When tetragonal BaY$_{2}$PdO$_{5}$ (P4/mbm) (at 600 K) is calculated with r2SCAN, the third- to second-order force ratio F$_{3}$/F$_{2}$ in percent at classical thermal displacements is 21, the percentage share of four-phonon interactions in the scattering of heat-conducting phonons is 17 and the percentage of κ$_{lat}$ carried by phonon coherences is 34. When monoclinic BiMnWO$_{6}$ (Cc) (at 300 K) is calculated with r2SCAN+U, the 50% thermal conductivity accumulation frequency at 100 nm grain size is 54 cm⁻¹ and the 90% thermal conductivity accumulation frequency at 100 nm grain size is 287 cm⁻¹.